Simulation summary

formula, symmetry, system, functional, remark, result
S₄Se₄VW₃, P3m1, "neutral sulfur monovacancy (v_S) (site 2 of 4), vs. pure elements, 36 atoms/cell", HSE06+D3(BJ), doubtful: it includes the strain energy of another functional's geometry, formation energy 2.41 eV
Ti5Mo, P-1, "neutral Mo vacancy, 36-atom cell, Mo-rich", DFT (r2SCAN), -, formation energy 2.52 eV
Sr8AsP5, I-4, -, DFT-PBEsol, -, bulk elastic modulus 43 GPa
MoS₈Ta₂Zr, Pmm2, "neutral sulfur monovacancy (V_S) (next to 2 Mo and 1 Ta), vs. pure elements, 24 atoms/cell", DFT-PBEsol, doubtful: it includes the strain energy of another functional's geometry, formation energy 3.17 eV
TaWSe3Te, P3m1, "neutral Se-on-Ta antisite (next to 6 Se), 36-atom cell, from the pure elements", r²SCAN+rVV10, "doubtful: the cells may differ in a second way, such as a distortion that only some of them made, so their differences needn't come from the stated change", formation energy 3.58 eV
CdS₂Zn, Pmn2₁, "(110) surface, d_slab = 13.7 Å", hybrid DFT (HSE06), -, electron affinity (EA) 3.80 eV
AlCuGa, P4/nmm, "(100) surface, d_slab = 22.4 Å", optB88-vdW, -, electronic density of states near the Fermi level (within about 0.2 eV) 0.346 states/eV per atom
Cu₆S₄SeTe₃V₂, Cm, -, DFT (r2SCAN), -, ρ_calc 5.069 g/cm3; mean NN distance 2.307 Å; a 13.48 Å; b 8.129 Å; lattice parameter c 7.744 Å; lattice angle β of the conventional cell 124.0 deg
FeLaSi₂, Cmcm, "(100) surface, d_slab = 10.3 Å", MACE-MPA-0 (machine-learned potential), -, surface energy 1.39 J m⁻²
Al₃As₂In₂Sb₃, Cm, "substitutional selenium on the arsenic site (Se_As) (next to 1 Al and 3 In), site fraction 1/6", GAM, doubtful: it includes the strain energy of another functional's geometry, ΔE_sub -0.04 eV
Nb₂PdSe₆, C2/m, "substitutional arsenic on the selenium site (As_Se) (site 2 of 3), site fraction 1/30", r²SCAN+D3(BJ), -, a 12.52 Å; b 3.376 Å; lattice parameter c 10.43 Å; average distance from the dopant site to its 3 nearest neighbors 2.551 Å; change in cell volume per atom -0.244 %
AlLiMoOs, F4̄3m, -, v2-sregTM, -, electronic density of states near the Fermi level (within about 0.4 eV) 0.210 states/eV per atom
Fe₂Sb₃, R3̄c, "(101̄1) surface, d_slab = 10.4 Å", DFT (r2SCAN), -, theoretical energy band gap 0.00 eV
InSc₇, Fm3̄m, "neutral scandium monovacancy (V_Sc) (next to 12 Sc), 32-atom supercell", DFT (r2SCAN), -, mean outward relaxation of the nearest neighbours around the defect 0.033 Å; maximum host-atom displacement 0.033 Å
Mg4Co, C2/c, "(001) surface, 3.9 Å film", rMS-RPBEl, -, net magnetic moment μ 0.28 μB per atom
GaNZr₃, Cmcm, "(110) surface, d_slab = 9.7 Å", DFT-PBEsol, -, theoretical energy band gap 0.00 eV
MgSe₂Zn, Pmc2₁, -, DFT-PBEsol, without LO-TO splitting, maximum zone-center phonon frequency (no LO-TO splitting) 290 1/cm
Ag₄Sr, I4/mmm, "(100) surface, d_slab = 8.6 Å", v2-sregTM, -, E_vac − EF 3.45 eV
AlMoPd₆, P4/mmm, "neutral aluminum monovacancy (V_Al), 32-atom supercell", DFT-PBEsol, -, electronic density of states near the Fermi level (within about 0.4 eV) 0.660 states/eV per atom; net spin magnetic moment per cell 0.000 Bohr magnetons; maximum local spin moment 0.000 Bohr magnetons
Sc5ZrN6, C2/m, "O substituting for N (site 2 of 2), 1 in 18", vdW-DF-C09, -, electronic density of states near the Fermi level (within about 0.4 eV) 0.164 states/eV per atom
AgAu₃Ga₄Y₂, P4̄m2, "neutral yttrium self-interstitial (Yᵢ), 30-atom supercell", HISS, -, electronic density of states near the Fermi level (within about 0.4 eV) 0.286 states/eV per atom
FrRb3Se2, P-4m2, "neutral Fr vacancy, 24-atom cell, from the pure elements", MS-B86bl, doubtful: it includes the strain energy of another functional's geometry, formation energy 2.14 eV
Ba4ZnHgAsP3, P1, -, DFT-PBEsol, -, formation energy per atom -0.88 eV per atom
Fe₂MnNi₂Pt, P4mm, -, DFT-PBEsol, not the ground state, a 2.622 Å; lattice parameter c 10.47 Å; ρ_calc 11.05 g/cm3; mean NN distance 2.507 Å; separation of the closest pair of atoms 2.474 Å
Br₆CsLi₂Y, P1, "neutral bromine monovacancy (V_Br) (site 6 of 6), vs. pure elements, 30 atoms/cell", r²SCAN+D3(BJ), doubtful: it includes the strain energy of another functional's geometry, formation energy 4.55 eV
F₅KMnRb, Pmmm, -, CHGNet 0.3.0 (machine-learned potential), -, highest Gamma-point phonon wavenumber of the calculated cell 432.4 1/cm
Zr2TaGe6, C222, "(001) surface, 13.9 Å film", HISS, -, E_vac − EF 3.67 eV
B₆ScV₂, P6/mmm, "(101̄0) surface, d_slab = 13.6 Å", MVS, -, theoretical energy band gap 0.00 eV
CrRuV₆, P4/mmm, -, OFR2, -, volume per atom 12.7 A^3/atom
Cd₂Hg₂SSe₃, Pm, "neutral selenium monovacancy (V_Se) (site 3 of 3), 32-atom supercell", DFT (r2SCAN), -, mean outward relaxation of the nearest neighbours around the defect -0.191 Å; maximum host-atom displacement 1.692 Å
AlN₂Y, Pna2₁, -, hybrid DFT (HSE06), -, volume per atom 13.6 A^3/atom
orthorhombic PtSi, Pnma, "(110) surface, 6.1 Å film", GAM, -, electronic density of states near the Fermi level (within about 0.2 eV) 0.397 states/eV per atom